Formula	Symmetry	Case	experimental value	Theory	Remark	Result
Ba2AlNbO6	Fm-3m	at 6 GPa	-	PET-MAD-S 1.6 (machine-learned potential)	-	cell volume per atom 12.3 Å3/atom
BaAg₂SiS₃Se	Cm, No. 8	-	-	PBEsol	-	me* 0.20 m0
magnesium cadmium zinc oxide (Mg₂Cd₃ZnO₆)	C2, No. 5	-	-	DD-RSH-CAM	-	calculated energy band gap 4.04 eV
wurtzite GaN	P6₃mc, No. 186	-	-	r2SCAN	-	lowest optical phonon frequency at Γ (imaginary shown as negative) 142.6 cm^-1
ordered CdS₀.₅Se₀.₂₅Te₀.₂₅	I4̄2m, No. 121	-	-	r2SCAN	-	formation enthalpy -0.72 eV/atom
ordered CdS₀.₅Te₀.₅	P3m1, No. 156	-	-	r2SCAN	-	crystallographic density Dx 5.308 g/cm3; nearest-neighbor distance averaged over all atoms 2.643 Å; unit-cell edge length a 4.399 Å; c lattice constant 14.35 Å; average of the 4 shortest interatomic distances from the Cd site 2.699 Å
scheelite SrWO₄	I4₁/a, No. 88	-	-	r2SCAN	-	cell volume per atom 14.8 Å3/atom
CaZnAgGa	F-43m	-	-	MS2	-	cell volume per atom 19.0 Å3/atom
hcp Ir	P6₃/mmc, No. 194	under biaxial strain of +3.6% in the (112̄0) plane	unstrained Ir (fcc, Fm-3m): band gap = 0 eV (a metal, no gap)	PBEsol	-	calculated energy band gap 0.00 eV
Ca2PtGaN	P4/mmm	-	-	vdW-DF3-opt1	-	DOS near EF (about ±0.2 eV) 0.671 states/eV per atom
Ba-Pt-Ga compound Ba₂Pt₃Ga	Pmm2, No. 25	-	-	r2SCAN	-	lowest optical phonon frequency at Γ (imaginary shown as negative) 46.92 cm^-1
InPO₄	I4₁/amd, No. 141	lattice fixed to that of LuPO₄	-	HSE03	-	calculated lowest direct bandgap 4.414 eV
YTeBr	Pmmn, No. 59	under biaxial strain of -1% in the (001) plane	-	HSE06+D3	-	calculated lowest direct bandgap 2.069 eV; strain energy 1.992 meV atom⁻¹; average in-plane normal stress (+ tensile, − compressive) -0.889 GPa
HfPd2In	Fm-3m	-	-	HISS	-	lowest optical phonon frequency at Γ (imaginary shown as negative) 85.32 cm^-1
Ca₂NiSbO₆	Fm3̄m, No. 225	-	-	r2SCAN	-	formation enthalpy -2.06 eV/atom
palladium aluminum silicide (PdAl₄Si)	P4/mmm, No. 123	-	-	PBEsol	-	bulk modulus B0 98 GPa
Ta2WSnSe8	P3m1	-	-	optB88-vdW	-	DOS near EF (about ±0.4 eV) 0.512 states/eV per atom
ordered Mg₀.₂Cd₀.₂Zn₀.₆S	R3m, No. 160	uniaxially strained by -1% along [11̄00]	-	PBEsol	-	cell volume per atom 20.8 Å3/atom
Ba2SrMn2O8	R-3m	-	-	HSE12	-	cell volume per atom 15.0 Å3/atom
ordered MgSi₀.₇₅Ge₀.₂₅N₂	P1, No. 1	uniaxially strained by +1.2% along [010]	-	PBE0	-	calculated lowest direct bandgap 6.170 eV
Sc-Ru-Rh compound Sc₃Ru₂Rh	P3̄m1, No. 164	-	-	r2SCAN	doubtful: it includes the strain energy of another functional's geometry	formation enthalpy -0.77 eV/atom
Ru-Rh-Co compound Ru₂RhCo	P2/m, No. 10	-	-	optB86b-vdW	-	cell volume per atom 12.8 Å3/atom
ordered FrRb₂I₀.₅Br₂.₅	C2/m, No. 12	-	-	HSE06	doubtful: it includes the strain energy of another functional's geometry	E_mix (ref. FrRb₂Br₃ and FrRb₂I₃, both P3̄m1) 3.760 meV atom⁻¹
Pd-Ni compound Pd₂Ni	I4/mmm, No. 139	uniaxially strained by +1% along [001]	-	r2SCAN	-	cell volume per atom 13.7 Å3/atom